Relaxed structures from a DFT study of the etch step (*CH2)Si(CH3)3 + HCl(g) → *CH3 + SiCl(CH3)3(g) (HCl breaking the last Si-C back bond) on α-cristobalite SiO2(101) with 4.9 single silanols per nm²

They can include metastable forms, forms that only their symmetry keeps from distorting, and reference structures, such as a clean host or a free molecule. Many lattices were held, and may come from another functional. Learned potentials proposed many of the starting structures, and made any amorphous part.

A slab (4 C, 1 Cl, 27 H, 63 O and 33 Si atoms), relaxed in r2SCAN+rVV10 with the first 40 atoms held:
128
Lattice="12.8567 0 0 -2.0524 12.6918 0 0 0 25" pbc="T T F"
H 7.08 2.814 6
H 3.353 5.987 6
H -0.375 9.16 6
H 8.755 12.333 6
H 1.73 0.184 6.474
H 10.859 3.357 6.474
H 7.132 6.53 6.474
H 3.405 9.703 6.474
O 5.86 1.102 7.332
O 2.133 4.275 7.332
O 11.262 7.448 7.332
O 7.535 10.621 7.332
Si 6.589 2.542 7.355
Si 2.862 5.715 7.355
Si -0.866 8.888 7.355
Si 8.264 12.061 7.355
Si 2.254 0.295 7.843
O 9.267 0.518 7.774
Si 11.383 3.467 7.843
O 5.539 3.691 7.774
Si 7.656 6.64 7.843
O 1.812 6.864 7.774
Si 3.929 9.813 7.843
O 10.941 10.037 7.774
O 0 2.816 7.898
O 9.129 5.989 7.898
O 5.402 9.162 7.898
O 1.675 12.335 7.898
Si 5.232 0.017 8.345
O 2.383 1.84 8.29
Si 1.505 3.19 8.345
O 11.512 5.013 8.29
Si 10.634 6.363 8.345
O 7.785 8.186 8.29
Si 6.907 9.536 8.345
O 4.058 11.358 8.29
O 7.806 2.577 8.414
O 4.078 5.75 8.414
O 0.351 8.923 8.414
O 9.481 12.096 8.414
Si 10.776 11.238 8.849
Si 9.109 1.721 8.851
O 10.409 2.679 8.863
Si 5.379 4.89 8.851
O 6.679 5.849 8.865
Si 1.651 8.065 8.855
O 2.954 9.021 8.867
O -0.772 12.188 8.869
O 5.24 0.636 9.838
O 1.532 3.842 9.818
O 10.675 7.019 9.816
O 6.909 10.167 9.831
O 5.195 4.289 10.34
O 10.53 10.663 10.338
O 8.946 1.154 10.352
O 1.458 7.496 10.357
O 0.128 2.135 11.23
O 9.186 5.358 11.192
Si 9.984 6.766 11.244
Si 4.613 0.415 11.308
Si 0.87 3.576 11.258
O 5.438 8.561 11.302
Si 6.25 9.964 11.29
O 1.768 11.691 11.323
O 3.588 1.624 11.638
O -0.179 4.758 11.592
O 8.968 7.974 11.573
O 5.278 11.202 11.634
Si 9.43 1.393 11.88
Si 5.679 4.527 11.868
Si 1.924 7.681 11.899
Si 11.046 10.839 11.86
O -0.343 10.186 12.005
O 10.897 0.772 12.149
O 7.152 3.92 12.13
O 3.398 7.074 12.139
O 9.559 2.965 12.238
O 5.797 6.102 12.191
Si 8.695 4.324 12.346
O 2.017 9.239 12.322
O -1.66 12.397 12.265
O 5.78 0.459 12.423
Si 12.455 1.108 12.376
O 2.033 3.629 12.379
O 11.136 6.762 12.382
Si 4.943 7.459 12.39
O 7.432 9.958 12.4
Si 1.172 10.614 12.37
Si -0.407 5.886 12.735
Si 8.739 9.074 12.742
O 8.373 0.649 12.839
Si 3.354 2.773 12.758
O 4.632 3.761 12.837
O 0.87 6.874 12.831
O 10.021 10.06 12.843
Si 5.063 12.302 12.826
O -0.146 1.795 13.834
O 8.927 5.038 13.798
O 1.293 11.341 13.823
O 5.151 8.029 13.897
H 0.775 1.787 14.14
H 9.837 4.997 14.131
O 8.406 8.313 14.146
O 2.961 2.121 14.197
O -0.772 5.165 14.151
H 8.702 7.396 14.228
H 6.067 8.096 14.201
H -0.396 4.29 14.312
H 4.955 10.433 14.358
C 4.842 11.52 14.472
H 8.069 12.076 14.543
H 3.499 1.415 14.575
H 0.996 10.87 14.606
H 3.789 11.671 14.744
H 8.159 1.792 15.293
H 7.876 10.558 15.43
C 7.74 11.642 15.491
Si 5.965 12.072 15.875
C 7.816 1.219 16.16
H 6.774 1.502 16.344
H 8.407 12.011 16.277
H 3 12.415 16.74
Cl 3.845 0.147 16.832
H 8.398 1.545 17.028
H 5.525 10.061 17.267
C 5.466 11.142 17.429
H 4.45 11.356 17.778
H 6.138 11.39 18.257

A slab (4 C, 1 Cl, 27 H, 63 O and 33 Si atoms), relaxed in r2SCAN+rVV10 with the first 40 atoms held:
128
Lattice="12.8567 0 0 -2.0524 12.6918 0 0 0 25" pbc="T T F"
H 7.08 2.814 6
H 3.353 5.987 6
H -0.375 9.16 6
H 8.755 12.333 6
H 1.73 0.184 6.474
H 10.859 3.357 6.474
H 7.132 6.53 6.474
H 3.405 9.703 6.474
O 5.86 1.102 7.332
O 2.133 4.275 7.332
O 11.262 7.448 7.332
O 7.535 10.621 7.332
Si 6.589 2.542 7.355
Si 2.862 5.715 7.355
Si -0.866 8.888 7.355
Si 8.264 12.061 7.355
Si 2.254 0.295 7.843
O 9.267 0.518 7.774
Si 11.383 3.467 7.843
O 5.539 3.691 7.774
Si 7.656 6.64 7.843
O 1.812 6.864 7.774
Si 3.929 9.813 7.843
O 10.941 10.037 7.774
O 0 2.816 7.898
O 9.129 5.989 7.898
O 5.402 9.162 7.898
O 1.675 12.335 7.898
Si 5.232 0.017 8.345
O 2.383 1.84 8.29
Si 1.505 3.19 8.345
O 11.512 5.013 8.29
Si 10.634 6.363 8.345
O 7.785 8.186 8.29
Si 6.907 9.536 8.345
O 4.058 11.358 8.29
O 7.806 2.577 8.414
O 4.078 5.75 8.414
O 0.351 8.923 8.414
O 9.481 12.096 8.414
Si 9.109 1.722 8.849
Si 10.776 11.238 8.849
O 10.409 2.679 8.864
Si 5.379 4.89 8.851
O 6.679 5.848 8.865
Si 1.651 8.065 8.856
O 2.953 9.021 8.866
O -0.772 12.188 8.869
O 5.242 0.633 9.839
O 1.531 3.839 9.819
O 10.673 7.019 9.815
O 6.907 10.165 9.833
O 5.195 4.289 10.34
O 10.53 10.665 10.339
O 8.947 1.155 10.351
O 1.458 7.496 10.358
O 0.129 2.132 11.232
O 9.185 5.357 11.189
Si 9.982 6.766 11.243
Si 4.613 0.411 11.309
Si 0.871 3.573 11.26
O 5.433 8.561 11.304
Si 6.247 9.963 11.291
O 1.767 11.687 11.322
O 3.589 1.621 11.638
O -0.18 4.755 11.595
O 8.965 7.972 11.573
O 5.277 11.202 11.636
Si 9.43 1.396 11.878
Si 5.678 4.526 11.869
Si 1.922 7.68 11.901
Si 11.043 10.839 11.862
O -0.346 10.185 12.01
O 10.895 0.773 12.149
O 7.152 3.92 12.13
O 3.394 7.072 12.144
O 9.56 2.967 12.238
O 5.794 6.101 12.191
Si 8.695 4.325 12.345
O 2.014 9.238 12.323
O -1.663 12.395 12.271
O 5.776 0.454 12.427
Si 12.454 1.107 12.379
O 2.034 3.626 12.381
O 11.133 6.76 12.382
Si 4.94 7.458 12.393
O 7.428 9.955 12.401
Si 1.17 10.613 12.371
Si -0.409 5.884 12.735
Si 8.736 9.071 12.743
O 8.371 0.654 12.836
Si 3.354 2.769 12.759
O 4.633 3.758 12.837
O 0.867 6.873 12.831
O 10.017 10.058 12.843
Si 5.065 12.304 12.827
O -0.151 1.795 13.837
O 8.927 5.041 13.797
O 1.294 11.342 13.823
O 5.152 8.026 13.9
H 0.77 1.789 14.143
H 9.837 4.997 14.13
O 8.405 8.309 14.146
O 2.963 2.115 14.197
O -0.774 5.164 14.153
H 8.695 7.39 14.221
H 6.069 8.092 14.201
H -0.402 4.288 14.311
H 5.008 10.443 14.371
C 4.861 11.527 14.477
H 8.073 12.142 14.546
H 3.492 1.394 14.561
H 0.972 10.887 14.605
H 3.801 11.645 14.739
H 8.155 1.835 15.287
H 7.908 10.631 15.453
C 7.752 11.713 15.5
Si 5.97 12.118 15.879
C 7.797 1.264 16.148
H 6.748 1.534 16.308
H 8.411 12.107 16.281
H 2.959 12.305 16.638
Cl 3.86 0.152 16.81
H 8.356 1.599 17.027
H 5.442 10.116 17.263
C 5.474 11.195 17.439
H 4.497 11.491 17.837
H 6.199 11.378 18.238

A slab (1 C, 18 H, 63 O and 32 Si atoms), relaxed in r2SCAN+rVV10 with the first 40 atoms held:
114
Lattice="12.8567 0 0 -2.0524 12.6918 0 0 0 25" pbc="T T F"
H 7.08 2.814 6
H 3.353 5.987 6
H -0.375 9.16 6
H 8.755 12.333 6
H 1.73 0.184 6.474
H 10.859 3.357 6.474
H 7.132 6.53 6.474
H 3.405 9.703 6.474
O 5.86 1.102 7.332
O 2.133 4.275 7.332
O 11.262 7.448 7.332
O 7.535 10.621 7.332
Si 6.589 2.542 7.355
Si 2.862 5.715 7.355
Si -0.866 8.888 7.355
Si 8.264 12.061 7.355
Si 2.254 0.294 7.843
O 9.266 0.518 7.774
Si 11.383 3.467 7.843
O 5.539 3.691 7.774
Si 7.656 6.64 7.843
O 1.812 6.864 7.774
Si 3.929 9.813 7.843
O 10.942 10.037 7.774
O 0 2.816 7.898
O 9.129 5.989 7.898
O 5.402 9.162 7.898
O 1.675 12.335 7.898
Si 5.232 0.017 8.345
O 2.383 1.84 8.29
Si 1.505 3.19 8.345
O 11.512 5.013 8.29
Si 10.634 6.363 8.345
O 7.785 8.186 8.29
Si 6.907 9.536 8.345
O 4.058 11.358 8.29
O 7.806 2.577 8.414
O 4.078 5.75 8.414
O 0.351 8.923 8.414
O 9.48 12.096 8.414
Si 10.776 11.238 8.849
Si 9.108 1.721 8.851
O 10.409 2.678 8.864
Si 5.378 4.891 8.852
O 6.679 5.849 8.866
Si 1.651 8.066 8.856
O 2.954 9.021 8.868
O -0.772 12.187 8.869
O 5.261 0.629 9.837
O 1.539 3.838 9.821
O 10.674 7.017 9.817
O 6.899 10.169 9.833
O 5.19 4.29 10.341
O 10.53 10.666 10.34
O 8.94 1.153 10.351
O 1.455 7.507 10.361
O 0.131 2.132 11.227
O 9.181 5.358 11.193
Si 9.983 6.764 11.245
Si 4.62 0.407 11.297
Si 0.877 3.57 11.261
O 5.442 8.552 11.303
Si 6.248 9.959 11.295
O 1.759 11.69 11.311
O 3.594 1.622 11.599
O -0.168 4.756 11.597
O 8.97 7.973 11.576
O 5.267 11.186 11.66
Si 9.426 1.395 11.878
Si 5.673 4.521 11.871
Si 1.921 7.686 11.904
Si 11.041 10.843 11.863
O -0.346 10.191 12.01
O 10.893 0.771 12.135
O 7.148 3.916 12.126
O 3.393 7.078 12.14
O 9.559 2.968 12.232
O 5.786 6.094 12.203
Si 8.69 4.322 12.346
O 2.012 9.244 12.336
O -1.662 12.4 12.271
O 5.766 0.439 12.431
Si 12.447 1.109 12.372
O 2.037 3.611 12.39
O 11.136 6.755 12.381
Si 4.94 7.457 12.395
O 7.435 9.958 12.398
Si 1.169 10.62 12.365
Si 3.36 2.746 12.742
Si -0.405 5.884 12.738
Si 8.738 9.072 12.745
O 8.368 0.657 12.838
O 4.626 3.747 12.836
O 0.866 6.879 12.834
O 10.019 10.061 12.845
Si 5.067 12.306 12.837
O -0.162 1.802 13.829
O 8.915 5.033 13.799
O 1.291 11.358 13.822
O 5.14 8.032 13.899
H 0.755 1.788 14.141
H 9.821 4.983 14.143
O 3.009 2.017 14.16
O -0.765 5.16 14.154
H 8.695 7.399 14.233
H 6.052 8.115 14.209
O 8.407 8.318 14.15
H 3.398 1.145 14.299
H -0.409 4.275 14.3
H 5.01 10.476 14.474
C 4.88 11.56 14.508
H 1.089 10.825 14.596
H 3.878 11.756 14.897
H 5.608 11.973 15.208

A slab (1 C, 18 H, 63 O and 32 Si atoms), relaxed in r2SCAN+rVV10 with the first 40 atoms held:
114
Lattice="12.8567 0 0 -2.0524 12.6918 0 0 0 25" pbc="T T F"
H 7.08 2.814 6
H 3.353 5.987 6
H -0.375 9.16 6
H 8.755 12.333 6
H 1.73 0.184 6.474
H 10.859 3.357 6.474
H 7.132 6.53 6.474
H 3.405 9.703 6.474
O 5.86 1.102 7.332
O 2.133 4.275 7.332
O 11.262 7.448 7.332
O 7.535 10.621 7.332
Si 6.589 2.542 7.355
Si 2.862 5.715 7.355
Si -0.866 8.888 7.355
Si 8.264 12.061 7.355
Si 2.254 0.295 7.843
O 9.267 0.518 7.774
Si 11.383 3.467 7.843
O 5.539 3.691 7.774
Si 7.656 6.64 7.843
O 1.812 6.864 7.774
Si 3.929 9.813 7.843
O 10.941 10.037 7.774
O 0 2.816 7.898
O 9.129 5.989 7.898
O 5.402 9.162 7.898
O 1.675 12.335 7.898
Si 5.232 0.017 8.345
O 2.383 1.84 8.29
Si 1.505 3.19 8.345
O 11.512 5.013 8.29
Si 10.634 6.363 8.345
O 7.785 8.186 8.29
Si 6.907 9.536 8.345
O 4.058 11.358 8.29
O 7.806 2.577 8.414
O 4.078 5.75 8.414
O 0.351 8.923 8.414
O 9.481 12.096 8.414
Si 9.107 1.721 8.848
Si 5.38 4.892 8.849
Si 10.776 11.239 8.85
O 10.409 2.676 8.864
O 6.68 5.849 8.866
Si 1.65 8.066 8.858
O 2.955 9.02 8.866
O -0.772 12.188 8.868
O 5.261 0.631 9.838
O 1.545 3.818 9.831
O 10.675 7.017 9.817
O 6.906 10.172 9.83
O 8.92 1.146 10.342
O 5.2 4.293 10.34
O 10.525 10.679 10.344
O 1.455 7.505 10.363
O 0.122 2.105 11.225
O 9.213 5.337 11.197
Si 4.622 0.38 11.294
Si 0.884 3.535 11.27
Si 10.001 6.751 11.252
O 5.467 8.536 11.291
Si 6.261 9.949 11.293
O 1.766 11.665 11.292
O 3.587 1.59 11.612
O -0.149 4.725 11.617
O 8.98 7.948 11.599
O 5.271 11.167 11.661
Si 9.421 1.369 11.865
Si 5.702 4.526 11.863
Si 1.932 7.68 11.905
Si 11.058 10.83 11.863
O -0.33 10.183 11.973
O 10.884 0.721 12.088
O 7.17 3.91 12.12
O 3.408 7.066 12.117
O 9.577 2.938 12.226
O 5.805 6.092 12.213
Si 8.718 4.299 12.346
O 2.024 9.232 12.344
O -1.648 12.386 12.301
O 5.766 0.419 12.432
Si 12.427 1.078 12.359
O 2.037 3.534 12.41
O 11.163 6.743 12.378
Si 4.95 7.456 12.389
O 7.451 9.951 12.392
Si 1.178 10.605 12.377
Si 3.401 2.731 12.74
Si -0.384 5.867 12.745
O 8.366 0.642 12.836
O 4.655 3.744 12.828
O 0.893 6.852 12.835
Si 8.752 9.066 12.752
O 10.036 10.047 12.843
Si 5.067 12.287 12.835
O -0.244 1.791 13.82
O 8.943 4.995 13.805
O 5.126 8.04 13.889
O 1.289 11.224 13.872
H 1.117 12.164 13.995
H 9.853 4.967 14.137
H 0.618 1.679 14.237
O 3.171 1.984 14.182
O -0.753 5.146 14.161
H 6.03 8.167 14.205
O 8.405 8.338 14.166
H -0.427 4.246 14.286
H 8.719 7.433 14.285
H 4.037 10.864 14.535
C 4.893 11.542 14.498
H 5.791 10.976 14.761
H 3.81 2.164 14.876
H 4.753 12.318 15.255
